First-principles data

When alpha-MgCl2 [R-3m] (shear strain of +5.4% between the [1-100] and [11-20] directions) is calculated with SevenNet-l3i5+D3(BJ) (machine-learned potential), the frequency of the lowest Γ-point optical mode (negative values denote imaginary frequencies) is 148.8 cm^-1.